DFT results

Task: estimate the HSE06 result for Be on Ga's site next to O on As's site in zinc-blende GaAs in F-43m (charge -1, spin 1/2, about Cs symmetry, nucleus: As with 4 Ga at 2.44 to 2.46 Å, 2.46 Å from the atom with the most spin) (remark: this charge is never the stable one).
Answer: ⁷⁵As NQCC 16.1 MHz, asymmetry parameter η 0.44, net spin within the atom's Voronoi cell 0.064 electrons, s-projected spin magnetization within the atom's PAW sphere 0.005 electrons, local p-channel spin population (PAW-sphere projection) 0.024 electrons and d contribution to the site's PAW-sphere spin magnetisation 0.002 electrons